Relaxed structures from a DFT study of these cases:
- a C vacancy with added 3 H near the interface of nitrided SiO2 on the polar faces of 4H-SiC
- a C vacancy near the interface of nitrided SiO2 on the polar faces of 4H-SiC

They can include metastable forms and reference structures, such as a clean host or a free molecule. Learned potentials proposed many of the starting structures, and made any amorphous part.

A periodic cell (C82H6N13O62Si122, charge -1), relaxed in r2SCAN:
285
Lattice="11.0972 0 0 -0.4268 11.089 0 -0.4669 -0.38 26.8402" pbc="T T T"
C 7.982 0.703 0.536
C 2.023 2.061 0.707
C 3.285 7.29 0.691
C 0.206 7.951 0.682
C 10.126 2.942 0.789
C 6.339 6.518 0.754
N 5.003 1.379 0.912
C 1.213 5.062 0.853
N 8.373 8.786 0.878
N 5.404 9.566 0.856
N 2.447 10.251 0.93
N 10.54 10.972 0.887
N 7.092 3.611 0.961
N 4.192 4.287 0.962
N 9.247 5.826 0.998
Si 9.725 1.136 1.302
Si 6.678 1.906 1.345
Si 5.026 7.854 1.28
Si 1.992 8.552 1.328
Si 10.043 9.29 1.293
Si 7.102 10.006 1.25
Si 1.573 0.325 1.355
Si 3.757 2.591 1.356
Si 0.761 3.337 1.418
Si 8.773 4.138 1.428
Si 5.84 4.779 1.434
Si 2.943 5.516 1.422
Si 8.047 7.078 1.404
Si 4.138 10.759 1.355
Si -0.161 6.252 1.462
C 1.574 0.38 3.237
C 9.678 1.134 3.2
C 6.708 1.859 3.231
C 3.712 2.594 3.247
C 4.993 7.773 3.192
C 1.991 8.496 3.219
C 10.122 9.239 3.201
C 7.129 10.028 3.175
C 4.142 10.734 3.237
C 0.743 3.339 3.279
C 8.828 4.09 3.291
C 5.854 4.829 3.297
C 2.882 5.563 3.285
C -0.123 6.289 3.308
C 7.979 7.058 3.275
Si 8.836 10.488 3.844
Si 6.28 0.142 3.867
Si 3.287 0.872 3.879
Si 0.293 1.61 3.869
Si 8.404 2.354 3.886
Si 5.425 3.09 3.897
Si 2.452 3.828 3.908
Si 10.544 4.563 3.919
Si 7.555 5.33 3.923
Si 4.581 6.063 3.906
Si 1.589 6.782 3.9
Si 9.689 7.54 3.906
Si 6.698 8.298 3.861
Si 3.71 9.005 3.856
Si 0.719 9.738 3.865
C 0.287 1.617 5.747
C 8.837 10.48 5.749
C 6.287 0.141 5.758
C 3.291 0.875 5.764
C 8.41 2.352 5.776
C 5.431 3.093 5.783
C 2.446 3.831 5.787
C 10.545 4.57 5.793
C 7.556 5.326 5.801
C 4.578 6.063 5.791
C 1.584 6.78 5.78
C 9.688 7.538 5.79
C 6.693 8.283 5.768
C 3.711 9.002 5.757
C 0.725 9.735 5.755
Si 1.567 0.385 6.357
Si 9.688 1.111 6.393
Si 6.707 1.86 6.415
Si 3.726 2.597 6.41
Si 0.731 3.335 6.403
Si 8.832 4.083 6.408
Si 5.85 4.824 6.426
Si 2.873 5.558 6.416
Si -0.13 6.301 6.411
Si 7.978 7.052 6.423
Si 4.992 7.786 6.423
Si 2.004 8.5 6.397
Si 10.12 9.26 6.416
Si 7.129 10 6.409
Si 4.156 10.734 6.38
C 1.562 0.39 8.209
C 9.692 1.105 8.269
C 6.707 1.861 8.301
C 3.733 2.598 8.284
C 0.733 3.335 8.277
C 8.826 4.088 8.277
C 5.847 4.822 8.312
C 2.874 5.555 8.29
C -0.133 6.304 8.283
C 7.981 7.048 8.312
C 4.988 7.781 8.314
C 2.001 8.489 8.283
C 10.125 9.263 8.309
C 7.126 9.996 8.3
C 4.163 10.734 8.255
Si 2.424 10.246 8.766
Si -0.101 -0.098 8.949
Si 7.99 0.63 8.94
Si 4.997 1.361 8.946
Si 2.032 2.076 8.889
Si 10.095 2.837 8.87
Si 7.131 3.59 8.941
Si 1.161 5.087 8.896
Si 9.266 5.803 8.937
Si 4.142 4.319 8.956
Si 6.27 6.551 8.952
Si 3.283 7.27 8.965
Si 0.294 8.015 8.96
Si 8.416 8.779 8.95
Si 5.412 9.506 8.966
H 2.435 10.532 10.219
C 2.043 2.083 10.744
C 10.088 2.838 10.719
C -0.071 -0.074 10.848
C 7.999 0.638 10.835
C 5.013 1.377 10.837
C 7.142 3.598 10.834
C 1.159 5.093 10.758
C 9.262 5.792 10.836
C 6.275 6.553 10.845
C 8.425 8.789 10.843
C 4.153 4.309 10.863
C 3.279 7.212 10.864
C 0.262 7.973 10.862
C 5.404 9.517 10.861
Si 0.733 3.322 11.167
Si 9.732 1.14 11.439
Si 8.863 4.061 11.441
Si 7.994 7.055 11.441
H 3.092 9.548 11.396
Si 6.706 1.868 11.45
Si 3.708 2.578 11.467
Si 5.866 4.823 11.48
Si 2.847 5.51 11.494
Si -0.13 6.258 11.491
Si 4.975 7.769 11.49
Si 10.147 9.295 11.477
H 1.517 9.95 11.513
Si 7.112 10.008 11.462
Si 1.694 0.416 11.627
Si 1.967 8.403 11.573
Si 4.067 10.786 11.582
C 0.736 3.316 12.896
C 9.73 1.174 13.341
C 6.691 1.882 13.329
C 8.004 7.059 13.31
C 3.692 2.598 13.393
C 8.903 4.052 13.362
C 5.906 4.831 13.396
C 2.828 5.49 13.44
C 4.97 7.724 13.42
C 10.131 9.312 13.401
C 7.125 10.011 13.359
C -0.128 6.245 13.454
C 1.967 8.439 13.463
C 4.168 10.714 13.476
C 1.576 0.438 13.633
Si 8.415 2.36 13.93
Si 2.215 3.728 13.906
Si -0.373 4.384 13.909
Si 7.663 5.331 13.927
Si 6.276 0.158 13.994
Si 0.354 1.843 13.953
Si 5.427 3.126 13.996
Si 9.686 7.582 13.964
Si 6.702 8.266 13.974
Si 3.691 8.975 13.976
Si 8.822 10.556 13.953
Si 3.341 0.884 14.078
Si 4.554 5.965 14.053
Si 1.566 6.704 14.121
Si 0.727 9.739 14.119
C 0.723 3.336 15.22
O 7.941 5.452 15.549
H 6.714 8.251 15.458
O 8.424 2.209 15.579
O 3.507 8.894 15.609
O 8.588 10.748 15.598
N 6.348 0.431 15.742
O 3.666 1.003 15.708
O 4.561 5.694 15.704
N 9.516 7.764 15.686
N 5.403 3.12 15.766
N 1.623 6.75 15.907
N 0.748 9.4 15.875
Si 7.971 0.774 16.213
Si 5.102 1.485 16.327
H 0.706 3.33 16.309
Si 2.14 8.394 16.321
Si 8.979 6.315 16.441
Si 5.014 4.506 16.732
O 10.332 5.426 16.75
Si -0.616 8.754 16.73
Si 0.595 6.229 17.21
O 6.115 5.175 17.736
O 7.987 0.888 17.799
O 3.91 3.941 17.831
O 8.216 6.779 17.763
O 0.016 7.658 17.769
O 2.594 8.367 17.858
O 9.75 9.67 17.857
O 4.968 1.554 17.952
Si 6.869 6.356 18.529
O 1.151 5.632 18.641
O 5.951 7.683 18.696
O 0.29 0.642 18.831
Si 4.011 2.607 18.758
O 2.54 1.973 18.968
Si 10.013 10.465 19.229
Si 7.643 0.395 19.285
O 6.048 10.35 19.325
Si 2.475 8.837 19.377
O 2.076 10.404 19.375
Si 1.736 0.729 19.564
Si 5.544 8.849 19.742
O 9.017 -0.231 19.827
O 7.428 5.822 19.947
Si 0.679 6.373 20.041
O 3.957 8.792 20.017
O 10.136 6.23 20.139
O 1.444 7.825 20.132
O 7.409 1.738 20.154
O 4.616 2.85 20.233
O -0.37 9.8 20.568
Si 8.797 5.532 20.759
O 8.922 3.903 20.876
O 6.245 8.454 21.14
O 1.428 0.858 21.168
Si 7.918 2.715 21.352
O 1.182 5.634 21.402
Si 5.123 2.63 21.745
Si 0.215 10.671 21.826
O 6.548 3.386 21.924
O 5.422 1.08 22.144
O 8.564 6.147 22.227
O 7.59 10.435 22.174
O 8.659 1.843 22.505
Si 6.602 9.211 22.504
O 10.53 0.046 22.771
O 3.982 3.129 22.762
O 1.265 9.903 22.796
Si 8.976 0.333 23.006
Si 1.284 5.782 23.001
O 5.295 9.811 23.235
O 2.337 6.926 23.44
Si 5.274 0.242 23.521
Si 7.719 6.616 23.497
O 7.323 8.169 23.464
O 1.824 4.378 23.567
O 6.388 5.707 23.663
O -0.109 6.132 23.73
O 3.715 0.232 23.869
Si 3.18 3.666 24.046
Si 2.034 10.361 24.154
O 8.633 0.015 24.574
O 4.584 7.322 24.682
O 6.145 0.866 24.759
O 4.195 4.684 24.788
Si 5.291 5.867 24.829
O 8.626 6.539 24.813
Si 2.987 7.527 24.784
O 2.573 9.063 24.927
O 1.498 0.133 25.116
O 2.647 2.531 25.067
Si 10.117 6.053 25.094
O -0.058 2.162 25.198
O 8.264 2.37 25.339
O 9.974 4.469 25.449
Si 7.6 0.865 25.509
Si 1.417 1.653 25.677
Si 9.729 2.912 25.815
O 2.525 6.703 26.111
O -0.291 7.148 26.11
O 6.13 5.874 26.202
H 0.792 4.692 26.604

A periodic cell (C82H6N13O62Si122, charge -1), relaxed in r2SCAN:
285
Lattice="11.0972 0 0 -0.4268 11.089 0 -0.4669 -0.38 26.8402" pbc="T T T"
C 7.983 0.703 0.536
C 2.023 2.061 0.708
C 3.285 7.29 0.691
C 0.206 7.951 0.683
C 10.126 2.942 0.79
C 6.338 6.518 0.754
N 5.003 1.379 0.912
C 1.213 5.062 0.854
N 8.373 8.786 0.878
N 5.404 9.566 0.857
N 2.447 10.251 0.931
N 10.54 10.972 0.887
N 7.092 3.611 0.962
N 4.192 4.287 0.962
N 9.247 5.827 0.998
Si 9.725 1.136 1.303
Si 6.678 1.906 1.346
Si 5.026 7.854 1.28
Si 1.992 8.552 1.328
Si 10.043 9.29 1.293
Si 7.102 10.006 1.251
Si 1.573 0.325 1.355
Si 3.757 2.591 1.357
Si 0.761 3.337 1.419
Si 8.773 4.138 1.429
Si 5.84 4.779 1.435
Si 2.943 5.516 1.422
Si 8.047 7.078 1.405
Si 4.138 10.759 1.355
Si -0.161 6.252 1.462
C 1.574 0.38 3.238
C 9.678 1.134 3.201
C 6.708 1.859 3.231
C 3.712 2.594 3.247
C 4.993 7.773 3.192
C 1.991 8.496 3.22
C 10.122 9.239 3.201
C 7.129 10.028 3.175
C 4.142 10.734 3.237
C 0.743 3.339 3.279
C 8.828 4.09 3.292
C 5.854 4.829 3.297
C 2.882 5.563 3.285
C -0.123 6.289 3.308
C 7.979 7.058 3.276
Si 8.836 10.488 3.845
Si 6.28 0.142 3.868
Si 3.287 0.872 3.879
Si 0.292 1.61 3.87
Si 8.404 2.354 3.886
Si 5.425 3.09 3.897
Si 2.452 3.828 3.909
Si 10.544 4.563 3.919
Si 7.555 5.33 3.924
Si 4.581 6.063 3.906
Si 1.589 6.782 3.9
Si 9.688 7.54 3.907
Si 6.698 8.299 3.862
Si 3.71 9.005 3.857
Si 0.718 9.738 3.865
C 0.287 1.617 5.747
C 8.837 10.48 5.749
C 6.287 0.141 5.758
C 3.291 0.875 5.764
C 8.41 2.352 5.776
C 5.431 3.093 5.783
C 2.446 3.831 5.788
C 10.545 4.57 5.793
C 7.555 5.326 5.801
C 4.578 6.063 5.791
C 1.584 6.78 5.78
C 9.688 7.538 5.79
C 6.693 8.283 5.768
C 3.711 9.002 5.757
C 0.725 9.735 5.755
Si 1.567 0.385 6.358
Si 9.688 1.111 6.394
Si 6.707 1.86 6.416
Si 3.726 2.597 6.41
Si 0.731 3.335 6.403
Si 8.832 4.083 6.408
Si 5.85 4.824 6.426
Si 2.873 5.558 6.416
Si -0.13 6.301 6.411
Si 7.978 7.052 6.423
Si 4.991 7.786 6.423
Si 2.004 8.5 6.398
Si 10.12 9.26 6.416
Si 7.129 10 6.41
Si 4.156 10.734 6.381
C 1.562 0.39 8.209
C 9.692 1.105 8.27
C 6.707 1.861 8.301
C 3.733 2.598 8.285
C 0.733 3.335 8.278
C 8.826 4.088 8.277
C 5.847 4.822 8.312
C 2.874 5.555 8.291
C -0.133 6.304 8.284
C 7.981 7.049 8.312
C 4.988 7.782 8.315
C 2.001 8.489 8.283
C 10.125 9.263 8.309
C 7.126 9.996 8.301
C 4.162 10.734 8.255
Si 2.423 10.245 8.767
Si -0.101 -0.098 8.949
Si 7.99 0.631 8.941
Si 4.997 1.361 8.947
Si 2.032 2.076 8.889
Si 10.095 2.837 8.871
Si 7.131 3.59 8.942
Si 1.161 5.087 8.897
Si 9.266 5.803 8.937
Si 4.142 4.319 8.956
Si 6.27 6.551 8.952
Si 3.283 7.27 8.965
Si 0.293 8.015 8.96
Si 8.416 8.779 8.951
Si 5.412 9.506 8.967
H 2.434 10.531 10.22
C 2.043 2.084 10.745
C 10.088 2.838 10.719
C -0.071 -0.073 10.849
C 7.999 0.638 10.836
C 5.013 1.378 10.838
C 7.142 3.598 10.835
C 1.159 5.093 10.759
C 9.261 5.792 10.836
C 6.275 6.553 10.845
C 8.425 8.789 10.843
C 4.153 4.309 10.864
C 3.28 7.213 10.864
C 0.262 7.973 10.862
C 5.404 9.518 10.862
Si 0.733 3.322 11.168
Si 9.732 1.14 11.44
Si 8.863 4.061 11.441
Si 7.994 7.055 11.442
H 3.091 9.549 11.396
Si 6.706 1.868 11.451
Si 3.708 2.578 11.468
Si 5.866 4.823 11.48
Si 2.848 5.51 11.494
Si -0.131 6.258 11.492
Si 4.975 7.77 11.491
Si 10.147 9.295 11.478
H 1.517 9.95 11.514
Si 7.112 10.008 11.463
Si 1.695 0.416 11.627
Si 1.967 8.403 11.572
Si 4.067 10.786 11.582
C 0.736 3.316 12.897
C 9.73 1.174 13.342
C 6.692 1.882 13.329
C 8.004 7.06 13.31
C 3.692 2.598 13.394
C 8.903 4.052 13.363
C 5.906 4.832 13.397
C 2.828 5.49 13.441
C 4.97 7.725 13.42
C 10.131 9.312 13.402
C 7.125 10.012 13.36
C -0.129 6.245 13.454
C 1.968 8.439 13.463
C 4.168 10.714 13.477
C 1.576 0.438 13.634
Si 8.415 2.36 13.931
Si 2.215 3.729 13.907
Si -0.373 4.384 13.91
Si 7.663 5.331 13.927
Si 6.277 0.158 13.994
Si 0.354 1.843 13.954
Si 5.427 3.126 13.996
Si 9.686 7.583 13.965
Si 6.702 8.266 13.975
Si 3.691 8.975 13.976
Si 8.822 10.557 13.953
Si 3.341 0.884 14.078
Si 4.555 5.965 14.053
Si 1.565 6.704 14.121
Si 0.728 9.739 14.12
C 0.723 3.337 15.22
H 6.713 8.251 15.458
O 8.425 2.209 15.579
O 7.94 5.453 15.55
O 3.507 8.893 15.609
O 8.589 10.749 15.599
N 6.349 0.432 15.742
O 3.667 1.003 15.709
O 4.561 5.694 15.704
N 9.516 7.765 15.687
N 5.403 3.12 15.766
N 1.622 6.748 15.907
N 0.749 9.399 15.876
Si 7.971 0.774 16.214
Si 5.102 1.486 16.328
H 0.707 3.331 16.31
Si 2.14 8.391 16.322
Si 8.978 6.316 16.442
Si 5.014 4.506 16.732
Si -0.615 8.754 16.731
O 10.33 5.427 16.751
Si 0.594 6.229 17.21
O 6.114 5.175 17.738
O 7.988 0.889 17.799
O 3.91 3.94 17.831
O 8.213 6.782 17.763
O 0.016 7.658 17.77
O 2.596 8.36 17.857
O 9.752 9.671 17.857
O 4.969 1.554 17.953
Si 6.867 6.357 18.53
O 1.15 5.631 18.641
O 5.946 7.683 18.696
O 0.283 0.646 18.835
Si 4.009 2.606 18.757
O 2.538 1.971 18.962
Si 10.011 10.466 19.23
Si 7.641 0.394 19.284
O 6.044 10.35 19.321
Si 2.473 8.836 19.374
O 2.068 10.402 19.362
Si 1.733 0.728 19.56
Si 5.54 8.851 19.741
O 9.013 -0.237 19.827
O 7.426 5.825 19.947
Si 0.678 6.372 20.041
O 3.953 8.796 20.018
O 10.135 6.229 20.139
O 1.442 7.825 20.132
O 7.407 1.737 20.154
O 4.61 2.847 20.234
O -0.372 9.801 20.569
Si 8.796 5.531 20.758
O 8.919 3.902 20.871
O 6.242 8.457 21.139
O 1.435 0.855 21.166
Si 7.915 2.715 21.35
O 1.181 5.634 21.402
Si 5.12 2.629 21.745
Si 0.216 10.673 21.826
O 6.545 3.387 21.921
O 5.421 1.08 22.145
O 8.564 6.141 22.228
O 7.593 10.434 22.175
O 8.655 1.844 22.506
Si 6.603 9.211 22.504
O 10.532 0.055 22.769
O 3.981 3.128 22.763
O 1.263 9.903 22.798
Si 8.977 0.335 23.005
Si 1.284 5.782 23.001
O 5.297 9.812 23.236
O 2.338 6.925 23.44
Si 5.274 0.242 23.522
Si 7.719 6.614 23.497
O 7.324 8.167 23.46
O 1.823 4.378 23.568
O 6.388 5.706 23.664
O -0.109 6.133 23.731
O 3.715 0.231 23.87
Si 3.179 3.666 24.047
Si 2.034 10.361 24.155
O 8.634 0.017 24.574
O 4.584 7.322 24.682
O 6.145 0.867 24.759
O 4.194 4.685 24.788
Si 5.291 5.867 24.829
O 8.625 6.538 24.813
Si 2.986 7.527 24.785
O 2.572 9.062 24.927
O 1.498 0.133 25.117
O 2.646 2.531 25.068
Si 10.117 6.054 25.094
O -0.058 2.162 25.199
O 8.264 2.371 25.34
O 9.974 4.469 25.449
Si 7.601 0.866 25.509
Si 1.417 1.654 25.678
Si 9.729 2.912 25.815
O 2.525 6.703 26.112
O -0.291 7.149 26.111
O 6.129 5.874 26.202
H 0.793 4.692 26.604

A periodic cell (C82H6N13O62Si122, net moment 1 μB), relaxed in r2SCAN:
285
Lattice="11.0972 0 0 -0.4268 11.089 0 -0.4669 -0.38 26.8402" pbc="T T T"
C 7.983 0.703 0.536
C 2.024 2.061 0.707
C 3.286 7.289 0.689
C 0.208 7.95 0.68
C 10.128 2.942 0.789
C 6.341 6.517 0.751
N 5.004 1.38 0.913
C 1.215 5.062 0.855
N 8.374 8.786 0.877
N 5.406 9.566 0.856
N 2.449 10.251 0.932
N 10.541 10.972 0.888
N 7.094 3.611 0.963
N 4.193 4.287 0.965
N 9.25 5.826 1
Si 7.104 10.007 1.244
Si 9.726 1.137 1.298
Si 6.68 1.906 1.341
Si 5.028 7.853 1.272
Si 1.994 8.552 1.323
Si 10.045 9.29 1.287
Si 4.139 10.759 1.349
Si 1.575 0.326 1.35
Si 3.757 2.591 1.352
Si 0.763 3.336 1.415
Si 8.776 4.138 1.425
Si 5.842 4.779 1.431
Si 2.945 5.516 1.42
Si 8.049 7.078 1.399
Si -0.159 6.252 1.46
C 1.575 0.38 3.238
C 9.679 1.135 3.201
C 6.71 1.86 3.231
C 3.713 2.594 3.248
C 4.996 7.772 3.189
C 1.993 8.496 3.219
C 10.124 9.239 3.2
C 7.131 10.028 3.174
C 4.144 10.734 3.236
C 0.745 3.339 3.281
C 8.831 4.09 3.293
C 5.856 4.829 3.298
C 2.883 5.563 3.288
C -0.12 6.289 3.311
C 7.981 7.058 3.275
Si 3.712 9.005 3.849
Si 8.839 10.488 3.837
Si 6.283 0.143 3.86
Si 3.288 0.872 3.874
Si 0.294 1.611 3.865
Si 8.406 2.355 3.881
Si 5.425 3.09 3.893
Si 2.453 3.829 3.906
Si 10.546 4.563 3.917
Si 7.556 5.33 3.918
Si 4.583 6.063 3.9
Si 1.591 6.784 3.897
Si 9.69 7.54 3.901
Si 6.7 8.298 3.854
Si 0.72 9.738 3.858
C 0.288 1.619 5.748
C 8.84 10.481 5.747
C 6.291 0.141 5.755
C 3.292 0.874 5.766
C 8.41 2.354 5.776
C 5.43 3.092 5.785
C 2.447 3.832 5.792
C 10.548 4.572 5.798
C 7.556 5.325 5.8
C 4.58 6.062 5.79
C 1.588 6.784 5.787
C 9.69 7.538 5.79
C 6.696 8.283 5.765
C 3.715 9.002 5.755
C 0.727 9.736 5.755
Si 1.565 0.386 6.347
Si 9.687 1.113 6.384
Si 6.708 1.86 6.408
Si 3.725 2.596 6.406
Si 0.733 3.336 6.401
Si 8.833 4.085 6.404
Si 5.851 4.822 6.419
Si 2.876 5.56 6.412
Si -0.127 6.304 6.409
Si 7.98 7.051 6.416
Si 4.996 7.784 6.413
Si 2.009 8.506 6.393
Si 10.121 9.26 6.406
Si 7.134 9.999 6.397
Si 4.163 10.733 6.366
C 1.556 0.39 8.207
C 4.174 10.731 8.246
C 9.688 1.108 8.267
C 6.706 1.861 8.302
C 3.729 2.594 8.292
C 0.734 3.335 8.287
C 8.827 4.09 8.278
C 5.846 4.818 8.311
C 2.878 5.559 8.294
C -0.128 6.311 8.289
C 7.983 7.046 8.312
C 4.994 7.777 8.311
C 2.01 8.505 8.296
C 10.126 9.263 8.307
C 7.134 9.995 8.295
Si 2.436 10.27 8.749
Si -0.116 -0.097 8.931
Si 7.987 0.63 8.932
Si 4.998 1.356 8.933
Si 2.026 2.069 8.885
Si 10.092 2.839 8.867
Si 7.13 3.59 8.936
Si 1.164 5.09 8.894
Si 9.27 5.806 8.934
Si 6.274 6.544 8.946
Si 8.419 8.773 8.942
Si 5.428 9.496 8.941
Si 4.142 4.318 8.952
Si 3.29 7.276 8.96
Si 0.301 8.025 8.954
H 2.459 10.57 10.185
C 10.081 2.838 10.72
C -0.142 -0.078 10.843
C 7.979 0.634 10.833
C 4.99 1.342 10.839
C 2.034 2.039 10.759
C 7.136 3.589 10.834
C 1.165 5.091 10.76
C 9.271 5.796 10.838
C 6.279 6.535 10.844
C 8.434 8.774 10.84
C 5.459 9.475 10.848
C 4.146 4.297 10.864
C 3.288 7.23 10.869
C 0.288 8.005 10.866
Si 0.725 3.322 11.17
Si 9.688 1.153 11.443
Si 8.861 4.064 11.444
Si 7.995 7.045 11.444
H 3.11 9.629 11.391
Si 6.697 1.865 11.453
Si 3.699 2.567 11.476
Si 5.863 4.811 11.484
Si 2.848 5.511 11.5
Si -0.122 6.265 11.497
Si 4.994 7.744 11.498
Si 10.132 9.284 11.485
Si 7.145 9.995 11.464
H 1.585 10.095 11.537
Si 1.493 0.444 11.643
Si 1.983 8.405 11.583
Si 4.232 10.714 11.562
C 0.73 3.319 12.898
C 9.719 1.177 13.347
C 6.683 1.882 13.328
C 8.002 7.058 13.311
C 3.686 2.6 13.392
C 8.899 4.053 13.365
C 5.903 4.828 13.4
C 2.826 5.494 13.444
C 4.972 7.721 13.425
C 10.124 9.314 13.403
C 7.122 10.009 13.359
C 4.161 10.712 13.443
C -0.127 6.252 13.455
C 1.969 8.455 13.453
C 1.561 0.444 13.614
Si 8.404 2.364 13.94
Si 2.209 3.732 13.91
Si -0.379 4.391 13.913
Si 7.66 5.331 13.934
Si 6.277 0.162 13.996
Si 0.337 1.858 13.966
Si 5.422 3.126 14.005
Si 9.68 7.583 13.972
Si 6.704 8.263 13.983
Si 3.693 8.971 13.98
Si 8.814 10.558 13.963
Si 3.335 0.889 14.062
Si 4.554 5.96 14.064
Si 1.565 6.709 14.129
Si 0.717 9.738 14.126
C 0.718 3.339 15.224
H 6.713 8.254 15.465
O 8.407 2.207 15.583
O 7.944 5.454 15.552
O 3.501 8.912 15.605
O 8.579 10.751 15.602
N 6.334 0.424 15.736
O 3.658 0.981 15.685
O 4.557 5.686 15.708
N 9.509 7.771 15.688
N 5.388 3.112 15.768
N 1.627 6.765 15.905
N 0.742 9.409 15.87
Si 7.956 0.771 16.224
Si 5.084 1.477 16.329
H 0.7 3.331 16.313
Si 2.138 8.408 16.332
Si 8.978 6.318 16.449
Si 5.012 4.502 16.745
O 10.34 5.435 16.736
Si -0.624 8.762 16.735
Si 0.598 6.237 17.214
O 6.12 5.174 17.733
O 7.961 0.884 17.804
O 3.909 3.936 17.838
O 8.215 6.781 17.766
O 0.019 7.668 17.763
O 4.942 1.54 17.947
O 2.593 8.387 17.861
O 9.745 9.677 17.855
Si 6.869 6.354 18.539
O 1.155 5.639 18.637
O 5.949 7.679 18.701
O 0.291 0.639 18.829
Si 4.004 2.602 18.77
O 2.53 1.978 18.976
Si 10.012 10.467 19.235
Si 7.635 0.392 19.3
O 6.042 10.344 19.333
Si 2.474 8.843 19.39
O 2.08 10.41 19.387
Si 1.73 0.731 19.576
O 9.015 -0.23 19.826
Si 5.543 8.843 19.754
O 7.432 5.815 19.948
Si 0.681 6.37 20.048
O 3.955 8.784 20.024
O 10.139 6.223 20.135
O 1.439 7.825 20.128
O 7.408 1.74 20.159
O 4.624 2.84 20.234
O -0.371 9.798 20.568
Si 8.801 5.527 20.765
O 8.924 3.9 20.881
O 6.245 8.446 21.148
O 1.417 0.859 21.176
Si 7.92 2.714 21.36
O 1.188 5.631 21.403
Si 5.126 2.626 21.752
Si 0.211 10.666 21.833
O 6.549 3.385 21.93
O 5.425 1.076 22.148
O 8.569 6.151 22.228
O 7.585 10.435 22.172
O 8.662 1.839 22.509
Si 6.602 9.208 22.511
O 10.526 0.033 22.778
O 3.98 3.126 22.761
O 1.266 9.899 22.797
Si 8.973 0.328 23.008
Si 1.29 5.779 23.004
O 5.294 9.807 23.241
O 2.346 6.922 23.44
Si 5.273 0.239 23.525
Si 7.723 6.618 23.5
O 7.33 8.171 23.47
O 1.825 4.375 23.571
O 6.391 5.71 23.662
O -0.104 6.133 23.73
O 3.714 0.229 23.871
Si 3.183 3.664 24.048
Si 2.034 10.357 24.157
O 8.628 0.01 24.576
O 4.588 7.32 24.694
O 6.14 0.866 24.764
O 4.199 4.681 24.789
Si 5.295 5.864 24.828
O 8.629 6.535 24.816
Si 2.99 7.524 24.785
O 2.573 9.059 24.931
O 1.498 0.129 25.119
O 2.65 2.529 25.071
Si 10.121 6.052 25.091
O -0.057 2.159 25.198
O 8.264 2.37 25.341
Si 7.598 0.866 25.506
O 9.979 4.469 25.452
Si 1.419 1.651 25.674
Si 9.73 2.911 25.811
O 2.523 6.699 26.112
O -0.288 7.147 26.112
O 6.136 5.866 26.202
H 0.794 4.692 26.605
